We ran r²SCAN on PdAu3 (space group Pmmn) and found that its partial DOS of Pd 4d states at E_F per eV and Pd atom is 0.30 and its partial DOS of Au 5d states at E_F per eV and Au atom is 0.088. We ran r2SCAN+U on MnSr2TeO6 (space group I4/m) and found that its electric field gradient V_zz at Sr is -5.08 ×10²¹ V/m², its η_Q(Sr) is 0.00, its modulus of the strontium nuclear quadrupole coupling e²Qq/h is 37.4 MHz, its highest-frequency Sr NQR line is 6.24 MHz, its electric field gradient V_zz at Mn is 0.73 ×10²¹ V/m² and its η_Q(Mn) is 0.00. We ran r2SCAN+rVV10 on CuRbCs4Sb2 (space group R-3m) and found that its convex hull distance ΔE_hull is 32 meV atom⁻¹, its cohesive energy E_c is 2.19 eV/atom, its density is 4.50 g/cm³ and its formation enthalpy with spin-orbit coupling is -0.486 eV/atom. When CsNaSbCl6 (space group P312) is calculated with r2SCAN+rVV10, the effective mass of conduction electrons within the a–b plane is 34 m₀.